Q: What does PW91+U give for CdMnSSe in P3m1, #156 (FM ordering)?
A: The largest single-site spin moment (m_max) is 4.392 μB.

Q: What does rev-vdW-DF2 give for Cr2Se2Te in R3m?
A: The largest single-site spin moment (m_max) is 3.018 μB.

Task: estimate the r²SCAN result for BiFe₂O₆Sb in Cm, #8.
Answer: largest single-site spin moment (m_max) 4.081 μB

Q: What does HSE give for MnNiP₂S₆ in C2, #5?
A: The largest single-site spin moment (m_max) is 4.439 μB.